r2SCAN meta-GGA gives monoclinic Ir3Sc2Si5 (C2/c) a crystal density of 8.57 g/cm^3, an energy relative to the most stable decomposition products of 21 meV atom⁻¹, a cohesive energy (E_coh) of 6.20 eV/atom and a total density of states (TDOS) at EF of 0.27 per eV per atom. HSEsol predicts that orthorhombic Ca3S4Sr (Cmmm) has a net spin moment of 0.00 Bohr magnetons per atom.